Calculated properties

Cs2NaAcH6 (Fm-3m) by DD-r2SCANH with spin-orbit coupling => DD-r2SCANH minimum direct gap minus fundamental gap 0.31 eV
zinc aluminum telluride (ZnAl2Te4) (P-421m) by DD-r2SCANH with spin-orbit coupling => DD-r2SCANH minimum direct gap minus fundamental gap 0.00 eV
BiAl3Te6 (P-31m) by DD-r2SCANH with spin-orbit coupling => DD-r2SCANH minimum direct gap minus fundamental gap 0.00 eV
silica sodalite (silicon(IV) oxide) (Im-3m) by DD-r2SCANH => DD-r2SCANH minimum direct gap minus fundamental gap 0.00 eV